DFT results

crystal	system	functional	remark	fraction of the band's vibrational character from the assigned motion [%]
hydroxylated (101) face of α-cristobalite SiO$_{2}$ with 4.9 OH nm⁻² present as single silanols	band of the rock of CH3 bonded to C (mixed with the C-C stretch of CH3 bonded to C; the 3rd highest in wavenumber of 3 such; one mode per cell) at the reacting site after the step O-H* + SiMe3(NEt2) → O-SiMe2(NEt2)* + CH4, computational cell 1.6 nm² in area	r2SCAN+rVV10	the product may have lower forms	48